Calculated properties

- Cd2HgZnSeTe3 (space group Pmm2): PET-OMat-S (machine-learned potential) atomic volume 33.1 Å3/atom
- TiTaNbN3 (space group P3m1): TPSS atomic volume 10.5 Å3/atom
- AuCu4Ni2 (space group P-1): DFT (r2SCAN) atomic volume 12.0 Å3/atom
- TiSn2S4Se2 (space group P-3m1): rev-vdW-DF2 atomic volume 22.8 Å3/atom